Calculated properties

[r2SCAN] EuCu2Al3 (P6/mmm), (10-10) surface (remark: on the EuAl side of (10−10), next to Al, Cu and Eu): energy of N2's fragments side by side in r2SCAN = -1.48 eV